Compound, Space group, Functional, Remark, Top optical phonon [cm⁻¹]
Bi₃Tl₃Te₅Se, #8, PBEsol, without LO-TO splitting, 123